Simulation summary

We ran rev-vdW-DF2 on RuH(PF3)3* on Al-terminated RuAl(100) and found that its shortest Ru–Al bond length between adsorbate and surface is 2.84 Å, its shortest P–Al bond length between adsorbate and surface is 2.94 Å, its shortest H–Al bond length between adsorbate and surface is 1.83 Å, its r_max(Ru–P), adsorbate-internal bonds is 2.23 Å, its adsorbate F–P bond length is 1.59 Å and its adsorbate Ru–H bond length is 1.71 Å.